First-principles data

* ordered Cs0.5Rb0.5MgCl3 (space group P-6m2, #187), (0001) biaxial strain, ε∥ = -3%, ε⊥ = 0: MACE-MPA-0 (machine-learned potential) energy relative to the unstrained structure 6.076 meV atom⁻¹, mean in-plane stress σ∥ (positive = tensile) -1.276 GPa
* rhombohedral Sb (space group R-3m, #166), (0001) biaxial strain, ε = +2%: PBEsol energy relative to the unstrained structure 7.316 meV atom⁻¹, mean in-plane stress σ∥ (positive = tensile) 1.920 GPa
* BN (space group P-6m2, #187), -3% [11-20] uniaxial strain: GFN1-xTB (tight binding) energy relative to the unstrained structure 21.03 meV atom⁻¹, uniaxial stress σ (positive in tension) -24.61 GPa
* ordered Si0.5Sn0.5 (space group P63mc, #186), +2% [1-100] uniaxial strain: r²SCAN energy relative to the unstrained structure 3.762 meV atom⁻¹, uniaxial stress σ (positive in tension) 2.225 GPa
* ZnCd4Mg2S7 (space group R-3m, #166), (0001) biaxial strain, ε = -1%: PET-OMAD-S (machine-learned potential) energy relative to the unstrained structure 1.639 meV atom⁻¹, mean in-plane stress σ∥ (positive = tensile) -1.426 GPa
* Co11Ti5 (space group P4mm, #99), (100) biaxial strain, ε = +0.8%: PET-OMat-S (machine-learned potential) energy relative to the unstrained structure 0.823 meV atom⁻¹, mean in-plane stress σ∥ (positive = tensile) 1.389 GPa
* GeSi2 (space group Cm), +1.5% biaxial strain in the (001) plane: PET-OMat-S (machine-learned potential) energy relative to the unstrained structure 4.331 meV atom⁻¹, mean in-plane stress σ∥ (positive = tensile) 2.156 GPa
* W3S4Se2, sheet, +3% uniaxial strain along a shortest lattice vector, other dimensions held: PBEsol energy relative to the unstrained structure 10.84 meV atom⁻¹, uniaxial membrane stress (negative in compression) 3.884 N/m
* Zr2CN (space group P4/mmm, #123), (001) biaxial strain, ε∥ = +2.4%, ε⊥ = 0: SevenNet-l3i5 (machine-learned potential) energy relative to the unstrained structure 23.66 meV atom⁻¹, mean in-plane stress σ∥ (positive = tensile) 11.57 GPa
* cubic CdS (space group F-43m, #216), (111) biaxial strain, ε∥ = +1.5%, ε⊥ = 0: PET-MAD-S 1.6+D3(BJ) (machine-learned potential) energy relative to the unstrained structure 4.980 meV atom⁻¹, mean in-plane stress σ∥ (positive = tensile) 2.027 GPa
* SiO2 (space group P6322), -0.75% biaxial strain in the (11-20) plane: CHGNet 0.3.0 (machine-learned potential) energy relative to the unstrained structure 0.404 meV atom⁻¹, mean in-plane stress σ∥ (positive = tensile) -0.697 GPa
* InGaPAs (space group R3m), +2% biaxial strain in the (0001) plane: PET-OMat-S (machine-learned potential) energy relative to the unstrained structure 8.136 meV atom⁻¹, mean in-plane stress σ∥ (positive = tensile) 2.500 GPa